[the RPA on formation and cohesion (on r2SCAN's orbitals)] tetragonal SrIr4Si3 (P4/mmm): cohesive energy E_coh from ACFDT-RPA = 6.17 eV per atom, RPA energy of formation ΔEf = -0.685 eV per atom
[the RPA on formation and cohesion (on r2SCAN's orbitals)] cubic ZrTiW4 (F-43m): cohesive energy E_coh from ACFDT-RPA = 7.37 eV per atom
[the RPA on formation and cohesion (on r2SCAN's orbitals)] HgIn2Te2 (P21/m): cohesive energy E_coh from ACFDT-RPA = 2.18 eV per atom
[the RPA on formation and cohesion (on r2SCAN's orbitals)] cubic TiTa3C4 (Pm-3m): cohesive energy E_coh from ACFDT-RPA = 7.98 eV per atom